compound  symmetry  theory  result
AlNb3C  No. 63  DFT-r2SCAN  shear modulus of elasticity 104 GPa; elastic modulus 266 GPa; Poisson coefficient 0.28; crystal density 7.01 g/cm³; bulk modulus (K) 197 GPa; A^U 0.59
AuNi3C  No. 221  DFT-r2SCAN  net magnetic moment μ 0.18 μB/atom
SnGaCa  No. 156  DFT-r2SCAN  imaginary part of the interband dielectric function at 3 eV 18; imaginary part of the interband dielectric function at 5 eV 6.4
BaCuCmSe3  No. 63  r2SCAN+rVV10  highest spin moment in any atom-centred sphere 6.70 μ_B; stabilization energy of the best altermagnetic state over the best competing magnetic state -1.6 meV per magnetic atom